{"compound": "clean NiAl(110)", "system": "I atom (bonded to Si; one of 3 alike) of intact adsorbed SiI4, coverage 1.08 per nm²", "method": "RPBE ΔSCF on r2SCAN+rVV10 geometries", "remark": "its lab check passed, but had no case like this; at best metastable, as a reacted form is lower", "core-level I 3d5/2 binding energy (from the Fermi level, calibrated to one measured line) [eV]": 619.97}